DFT results

r²SCAN gives TiW6Re3 (P4/nmm) a density of 18.32 g/cm³, an energy above competing phases of 15 meV/atom, a cohesive energy of 7.66 eV/atom and a states at Fermi level of 0.36 per eV per atom.
r²SCAN gives silver palladium oxide (AgPd4O5) (P4_2/m) (remark: the magnetic order is undecided) a net moment of 0.1 μB/atom.
r²SCAN gives the (110) surface of Ta9VO25 (I-4) a surface energy of 1.1 J/m2.
r2SCAN+U predicts that the (10-10) surface plane of rubidium iron fluoride (RbFeF6) (R-3) has a surface energy of 0.1 J/m2.
r2SCAN+rVV10 gives Ru2GeTe (Pmc21) a largest atomic moment of 0.31 μB, a magnetisation of 0.01 T and a size of the spin polarisation at Fermi level of 58 %.
HSE predicts that Cs2CaH4 (I4/mmm) has a calculated least direct gap of 4.09 eV.
GGA-PBEsol gives the (111) surface plane of Mg3Ag intermetallic (Pm-3m) a surface energy of 0.7 J/m2.
r²SCAN predicts that cadmium iridium telluride (CdIr2Te4) (Fd-3m) has a density of 8.90 g/cm³, an energy above competing phases of 30 meV/atom and a cohesive energy of 3.84 eV/atom.
As measured, VF2 (P42/mnm) has a density of 3.96 g/cm³ (293 K). r2SCAN+U+rVV10 predicts that vanadium fluoride (VF2) (P-3m1) has a density of 4.04 g/cm³ and an energy above competing phases of 104 meV/atom.
r²SCAN predicts that the (100) surface plane of hafnium zirconium iridium antimonide (HfZrIr2Sb2) (P-4m2) (remark: may be polar) has a surface energy of 1.8 J/m2.
HSE06 with spin-orbit coupling predicts that Ba8Bi3C6H6Te3I4F15 (P3) has a spin splitting at the conduction edge in HSE06 of 276 meV, a linear coefficient of the conduction edge's spin splitting in HSE06 of 2.87 eV Å, a share of Rashba's pattern in the conduction edge's spins in HSE06 of 100 %, a share of the conduction edge's spins on one axis in HSE06 of 50 %, an overall share of the conduction edge's spins on one axis in HSE06 of 50 % and a valley splitting of the valence edge in HSE06 of 0.000 meV.
r2SCAN+U predicts that NiLiAsO4 (Imma) has a volume of 10 Å³/atom.